Calculated properties

Task: estimate the HSE06 result for monoclinic NiPd₂ (C2/m) (at 16 GPa).
Answer: volume 13.0 Å³ per atom

Q: What does r2SCAN give for NpNi2Si2 (I4/mmm) (remark: not the ground state)?
A: The volume is 14.9 Å³ per atom.